First-principles data

PET-MAD-S 1.6 (machine-learned potential) predicts that Ga$_4$BPAs$_4$ (space group Imm2) has a Debye temperature Θ$_D$ from the average sound velocity of 391.7 K.
HSE06 gives K4NiPdS4 (space group C2/m) a cell volume per atom of 23.7 A^3/atom.
v2-sregTM predicts that Ca$_8$Ni$_3$Pt (space group Pm) (under uniaxial strain of -0.8% in the [001] direction) has a DOS within ~0.4 eV of E$_F$ of 0.762 states/eV per atom.
r²SCAN predicts that KLaSn$_2$O$_6$ (space group P4/mmm) has a cell volume per atom of 13.4 A^3/atom.
MS-PBEl predicts that ZrTiCu (space group P4/nmm) has a DOS within ~0.2 eV of E$_F$ of 0.626 states/eV per atom.
MS-PBEl gives TiCo$_2$IrSi$_5$ (space group P3m1) (ε$_{biax}$ = +1% in the (0001) plane) a cell volume per atom of 14.2 A^3/atom.
TASK gives CrPd$_2$O$_6$ (space group C2/m) (FM) a largest on-site spin moment of 2.505 μB.
rVV10 predicts that C$_{15}$H$_{10}$O$_2$ (space group P-1) (at a pressure of 2 GPa) (remark: doubtful: the cell isn't fully relaxed; without LO-TO splitting) has an ω$_{max}$(Γ) of 3166 1/cm.
GAM predicts that CdHg$_3$Te$_4$ (space group Pmn2$_1$) (-2.25% (001) biaxial strain, out-of-plane dimension fixed) has a ΔE vs. the undeformed cell of 9.572 meV atom⁻¹ and a mean in-plane stress (negative in compression) of -1.612 GPa.
GGA-PBEsol gives Hg$_2$Cd$_2$S$_2$TeSe (space group P4/mmm) a DOS within ~0.2 eV of E$_F$ of 0.350 states/eV per atom.
r²SCAN gives NbAu$_5$ (space group Cmmm) (ε$_{biax}$ = -1% in the (001) plane) a DOS within ~0.2 eV of E$_F$ of 0.833 states/eV per atom, a ΔE vs. the undeformed cell of 0.935 meV atom⁻¹ and a mean in-plane stress (negative in compression) of -0.848 GPa.
HSE06 predicts that In$_2$Ga$_3$P$_4$As (space group Cm) has a shortest center-to-vertex distance in the Ga coordination polyhedron of 2.360 Å and a longest Ga bond length in the first coordination shell of 2.448 Å.